Q: What does LDA give for an α-zirconium monosilicide(110) slab (slab thickness = 5.0 Å)?
A: The density of states within about 0.2 eV of the Fermi level is 0.564 states/eV per atom.

Task: estimate the PBEsol result for a SrIrNiZn(11-20) slab [R3m] (slab thickness = 4.2 Å).
Answer: density of states within about 0.2 eV of the Fermi level 0.748 states/eV per atom

Task: estimate the r²SCAN+rVV10 result for a RhNiP(10-10) slab [P-62m] (slab thickness = 15.3 Å).
Answer: density of states within about 0.2 eV of the Fermi level 0.511 states/eV per atom

Q: What does r2SCAN give for a neutral phosphorus vacancy defect (site 2 of 4) in ordered Hf0.25Zr0.75P [P3m1] (32-atom supercell, referenced to the pure elements)?
A: The formation energy is 4.0 eV.

Task: estimate the r²SCAN+D3(BJ)-ATM result for Mg2ScSn3 [Cmmm].
Answer: volume 23 Å³/atom

Task: estimate the PBEsol result for the (010) surface of Hg3STe2 [Imm2] (6.7 Å film).
Answer: ionization potential 5.0 eV

Task: estimate the HSE06 result for a neutral rhodium-on-lanthanum antisite in LaRhSn5 [P4/mmm] (28-atom supercell, referenced to the pure elements) (remark: doubtful: it includes the strain energy of another functional's geometry).
Answer: formation energy 2.1 eV

Task: estimate the r2SCAN result for a neutral zirconium vacancy defect (11-fold site) in Zr6ZnSb2 [P31m] (calculated in a cell of 27 atoms).
Answer: density of states within about 0.4 eV of the Fermi level 0.823 states/eV per atom

Q: What does HSE06 give for La2NiZnO6 [R-3]?
A: The calculated band gap is 2.0 eV.

Task: estimate the r2SCAN result for a neutral germanium vacancy defect (site 8 of 8) in SnGe2 [Pmm2] (24-atom supercell, Sn-rich conditions).
Answer: formation energy 1.7 eV

Task: estimate the SG4 result for T′-phase lanthanum cuprate.
Answer: density of states within about 0.4 eV of the Fermi level 0.303 states/eV per atom

Q: What does HSE06 give for a tin dopant on a bismuth site in LaPd6Bi [P4/mmm] (1/4 substitution)?
A: The substitution energy is -1.0 eV.

Q: What does PBEsol give for a ZrTiN(010) slab [C2/m] (slab thickness = 9.5 Å)?
A: The work function is 3.1 eV.

Task: estimate the HSE06 result for a neutral iridium vacancy defect in Sr2CaIr [Pnma] (32-atom supercell, referenced to the pure elements) (remark: doubtful: it includes the strain energy of another functional's geometry).
Answer: formation energy 1.0 eV

Task: estimate the PET-OMAD-S (machine-learned potential) result for a sulfur dopant on a selenium site in MgCd3SeTe3 [Amm2] (1/4 substitution).
Answer: substitution energy 0.0 eV

Task: estimate the r2SCAN result for a (100) thin film of YbCuSb2 (t ≈ 13 Å, outermost Yb atoms replaced with Y).
Answer: density of states within about 0.2 eV of the Fermi level 0.700 states/eV per atom

Q: What does PBEsol give for TiNi4 [I4/m]?
A: The volume is 11 Å³/atom.

Task: estimate the r²SCAN+rVV10 result for Mn4Fe2Pd2CoNi3 [I4mm].
Answer: magnetic moment 2.2 μB/atom

Q: What does HSE06 give for a TaFeB4(11-20) slab [P6/mmm] (slab thickness = 7.7 Å)?
A: The spin polarisation near the Fermi level is -10.61 % and the largest spin moment on one atom is 2.526 μB.

Q: What does optB88-vdW give for neutral interstitial lithium in ordered Sn0.1Si0.4Ge0.5 [R3m] (calculated in a cell of 30 atoms) (remark: doubtful)?
A: The density of states within about 0.4 eV of the Fermi level is 0.199 states/eV per atom.

Q: What does PBEsol give for TiRu2Pt2Al3 [P4mm]?
A: The density of states within about 0.2 eV of the Fermi level is 0.323 states/eV per atom, the shear modulus (Hill average) is 96.25 GPa, the Young's modulus (Hill average) is 251.3 GPa, the elastic constant C11 is 310.4 GPa, the elastic constant C12 is 191.8 GPa and the elastic constant C13 is 135.2 GPa.

Q: What does r2SCAN give for a neutral Li interstitial in Ba3Mn2WO9 [P-3m1] (30-atom cell)?
A: The calculated gap between filled and empty levels is 0.000 eV.

Q: What does r²SCAN+SOC give for a platinum dopant on a gold site in ZrAu [P4/mmm] (1/16 substitution)?
A: The density of states within about 0.4 eV of the Fermi level is 0.962 states/eV per atom.

Task: estimate the r2SCAN result for a MgGaAs(100) slab [C2] (slab thickness = 14.8 Å).
Answer: electron affinity 4.3 eV

Q: What does r²SCAN+D3(BJ)-ATM give for GaBAs2 [I-42d]?
A: The calculated widest gap near the Fermi level is 1.107 eV and the calculated gap between filled and empty levels is 1.107 eV.

Q: What does HSE06 give for a (110) film of Fe4IrAl5 (about 8 Å thick)?
A: The density of states within about 0.2 eV of the Fermi level is 0.166 states/eV per atom, the spin polarisation near the Fermi level is 22.56 % and the largest spin moment on one atom is 3.012 μB.

Task: estimate the SG4 result for a KBiSTe(11-20) slab [R3m] (slab thickness = 4.3 Å).
Answer: electron affinity 2.3 eV

Q: What does MACE-MPA-0 (machine-learned potential) give for ScZrBi [P4/nmm]?
A: The shear modulus (Hill average) is 23.63 GPa, the Young's modulus (Hill average) is 63.82 GPa, the elastic constant C11 is 90.24 GPa, the elastic constant C12 is 76.70 GPa, the elastic constant C13 is 44.88 GPa and the elastic constant C33 is 125.9 GPa.

Q: What does PBEsol+DMFT give for CuAgO2 [I4122]?
A: The largest lasting moment of a d shell in the paramagnet is 0.355 μB, the largest instantaneous moment of a d shell is 0.867 μB and the mass enhancement of the quasiparticles is 1.483.

Task: estimate the r2SCAN result for Zr substituting for Nb in Sc2NbSi2 [P4/mbm] (1 in 6).
Answer: substitution energy -0.2 eV

Q: What does BLYP give for Ta4Mo2Zn3Ga [Amm2] (remark: doubtful: it includes the strain energy of another functional's geometry)?
A: The formation energy is 0.1 eV/atom.

Task: estimate the TM result for Bi6As2SbS11 [Cm] (middle dopant pair) (remark: doubtful: it includes the strain energy of another functional's geometry).
Answer: interaction energy of the pair (negative for attraction) -0.995 eV